Calculated properties

Within rev-vdW-DF2 on r2SCAN+rVV10 geometries, one triplet O2 molecule in TiSi2O6 in the amorphous state (deepest energy well in a single cell, centered 2.97 Å from the closest atom of the undisturbed matrix, with a closest O–O contact of 2.94 Å) (remark: not checked against measurements; a learned potential made the glass; the search can miss sites where the gas takes an electron or reacts) is found to have a solution energy (from the free gas, negative if bound) of -0.24 eV.
An H atom (neighbours Ga at 1.58 Å (which has 4 O), Ga at 2.15 Å (5 O); nearest O at 2.55 and 2.69 Å) at an O vacancy holding one H (charge +1; as H on metal; the missing O was bonded to 3 Ga; nearest metals Ga at 2.0 Å, Ga at 2.1 Å, Ga at 2.2 Å, In at 3.5 Å and In at 3.7 Å) in amorphous ternary oxide containing indium and gallium in a mole ratio of 1 to 5 was studied in LAK on r2SCAN geometries (remark: such values missed their lab check, which had only other elements; a learned potential made the glass), where its quadrupole coupling C_Q of ²H equals 0.086 MHz and its field-gradient asymmetry η equals 0.07.
Within transition-state theory on RPBE with PBEsol's prefactor, a single Al adatom at a B step (with a triangular microfacet), with Co in every second site of its edge, of Al(111) (remark: the same calculation in r2SCAN+rVV10 missed its lab check on barriers; the adatom is metastable, as it's lower once it enters or rearranges the surface; the adatom is partly embedded, or the surface buckles under it; the clean slab's structure differs between functionals; the added element's arrangement is assumed) is found to have a rate per path of hopping along the step's foot (25 °C) of 0.18 s⁻¹, a rate per path of hopping along the step's foot (100 °C) of 90 s⁻¹, a rate per path of hopping along the step's foot (250 °C) of 110000 s⁻¹ and a rate per path of hopping along the step's foot (400 °C) of 5.7e+06 s⁻¹.
Within transition-state theory on r2SCAN+rVV10, the etch step (*O)SiF3 + HF(g) → *OH + SiF4(g) (HF breaking the last Si-O back bond; once the site has reacted with 2 HF) on α-cristobalite SiO2(101) with a surface NH2 density of 4.9 nm⁻² (1.63 nm² surface cell) (remark: this method missed its lab check on barriers; the surface is metastable, as it has a lower form) is found to have a log10 of the rate of crossing the barrier in s⁻¹ (from the gas at 1 Torr, per free site, 250 °C) of -1.1, a log10 of the rate of crossing the barrier in s⁻¹ (from the gas at 1 Torr, per free site, 600 °C) of 0.2, a log10 of the rate constant of crossing the barrier in s⁻¹ (from the adsorbed state, 25 °C) of -6.4, a log10 of the rate constant of crossing the barrier in s⁻¹ (from the adsorbed state, 250 °C) of 1.7 and a log10 of the rate constant of crossing the barrier in s⁻¹ (from the adsorbed state, 600 °C) of 6.0.